Crystal, Symmetry, Case, expt., Functional, Remark, Result
rhombohedral Ir₂PdY₄, R3̄m, "Lu atom occupying an Y lattice site (7-fold site), 1 in 16", -, DFT-r2SCAN, -, energy of substitution -0.2 eV
tetragonal In₈IrLa₂, P4/mmm, -, -, DFT-r2SCAN, -, electronic DOS in a window of about ±0.4 eV centered on the Fermi energy 0.386 states/eV per atom
hexagonal GaPtTi, P6₃/mmc, -, -, LDA (VWN), -, electronic DOS in a window of about ±0.4 eV centered on the Fermi energy 0.688 states/eV per atom
bcc chromium, -, "neutral interstitial O, 32-atom cell", -, PBEsol+U, -, electronic DOS in a window of about ±0.4 eV centered on the Fermi energy 0.711 states/eV per atom
cubic AlLiMoOs, F4̄3m, "Cd atom occupying an Al lattice site, 1 in 8", -, DFT-HSE06, -, electronic DOS in a window of about ±0.4 eV centered on the Fermi energy 0.262 states/eV per atom
tetragonal HfPdZr₂, P4/mmm, "neutral Hf interstitial, 32-atom cell, from the pure elements", -, r2SCAN-L, doubtful: it includes the strain energy of another functional's geometry, formation enthalpy 4.3 eV
tetragonal Cl₂Rb, I4/mmm, "(100) surface, 11.2 Å film", -, SevenNet-l3i5+D3(BJ) (machine-learned potential), -, surface formation energy 0.3 J/m^2
monoclinic ordered Cd₀.₂Hg₀.₂Zn₀.₆Se, Cm, -, -, r2SCAN50, -, calculated band gap 3.5 eV
AlIn2GaTeSeS2, Pm, -, -, DFT (LDA), doubtful: the cell and its end members may not have kept one structure, mixing enthalpy with respect to Pm In₃GaTeSeS₂ and Pm Al₃GaTeSeS₂ 6.009 meV/atom
tetragonal P₂Ru₄Y, P4₂/mnm, -, -, DFT-r2SCAN, -, unit-cell edge length a 7.441 Å; c-axis length 3.762 Å; volumetric mass density 8.852 g/cm^3; average nearest-neighbor distance ⟨dNN⟩ 2.441 Å; shortest interatomic distance d_min 2.366 Å
hexagonal Cu₂Hf, P6/mmm, "(112̄0) surface, 12.7 Å film", -, HSE03, doubtful: it includes the strain energy of another functional's geometry, surface formation energy 1.9 J/m^2
BaMg2, P63/mmc, "(10-10) surface, 11.3 Å film", -, DFT (LDA), -, WF 1.3 eV
tetragonal Mg₅O₆Zn, P4/mmm, "Al atom occupying a Zn lattice site, 1 in 4", -, DFT-PBEsol, -, calculated maximum gap around the Fermi energy 2.552 eV; calculated E_gap (HOMO-LUMO) 0.000 eV
hexagonal MgMoN₂, P6₃/mmc, "Ga atom occupying a Mg lattice site, 1 in 8", -, DFT-PBEsol, -, energy of substitution 3.1 eV
KLiCu2Cl4, I222, "(001) surface, 12.0 Å film", -, HISS, -, CBM depth below vacuum 2.3 eV
hexagonal Al₅Mo, P6₃22, "Ir atom occupying an Al lattice site (site 2 of 3), 1 in 40", -, DFT (LDA), doubtful: it includes the strain energy of another functional's geometry, energy of substitution -0.2 eV
orthorhombic GePtSe, Pca2₁, -, -, DFT-PBEsol, -, formation energy from the elements -0.6 eV/atom
Ti2Au, I4/mmm, "(001) surface, 16.7 Å film", -, DFT-PBEsol, -, WF 4.1 eV
tetragonal B₂CoN₂NiY₂, P4̄m2, "Mn atom occupying a Co lattice site, 1 in 4", -, DFT-r2SCAN, -, unit-cell edge length a 3.470 Å; c-axis length 7.499 Å; average distance from the impurity site to the 4 nearest atoms 2.058 Å; change in cell volume per atom 0.384 %
monoclinic Br₄I₂KRbTe, Cm, -, -, DFT-PBEsol, -, cell volume per atom 37 Å^3/atom
trigonal Ba₆NNa₂P, P3̄m1, -, -, DFT-r2SCAN, -, volumetric mass density 3.093 g/cm^3; average nearest-neighbor distance ⟨dNN⟩ 3.122 Å; unit-cell edge length a 8.668 Å; c-axis length 7.548 Å; mean N–neighbor distance (6 nearest neighbors) 2.779 Å; mean P–neighbor distance (6 nearest neighbors) 3.072 Å
rhombohedral perovskite LAO, -, "Bi atom occupying an Al lattice site, 1 in 8", "undoped LaAlO3 (perovskite, R-3c): band gap 5.6 eV", BLYP+U, -, calculated maximum gap around the Fermi energy 3.197 eV; calculated E_gap (HOMO-LUMO) 3.197 eV
tetragonal ordered Sr₂.₅Ca₀.₅Zn₂, P4/mmm, "(110) surface, 10.9 Å film", -, DFT-HSE06, -, WF 2.7 eV
monoclinic O₅SeU, P2₁/m, -, -, rVV10, doubtful, electron effective mass m* 6.71 m₀